Simulation summary

perovskite SrTiO₃/CaZrO₃ (111) superlattice, repeating sequence of 3 then 1 cation planes, unstressed cell / HSE06 on r²SCAN+rVV10 geometries (remark: not checked against measurements) / formation energy relative to 0.75 perovskite SrTiO₃ + 0.25 perovskite CaZrO₃ 95.1 meV per formula unit